First-principles data

Mg3HgTe4 (space group Amm2, #38) | r2SCAN+D4 | volume: 33.8 Å³/atom
NbAg2LiSeS3 (space group Cm, #8) | DFT (PBEsol) | hole conductivity effective mass (directional harmonic mean): 0.772 m_e | polycrystalline shear modulus in the Voigt-Reuss-Hill approximation: 10.28 GPa | modulus of elasticity (Hill average): 26.40 GPa | maximum phonon frequency at Γ (simulation cell): 435.2 cm-1 | excess enthalpy over a mechanical mixture of P-42m LiAg2NbSe4 and P-42m LiAg2NbS4: -1.993 meV/atom | Poisson's ratio from the Hill-averaged bulk and shear moduli: 0.283